Computed values

crystal  method  remark  reaction energy (each species adsorbed separately) [eV]
CH3C(CH2)O* → CH3C(CH)O* + H* on Ru(0001)  rev-vdW-DF2  not checked against measurements  -0.35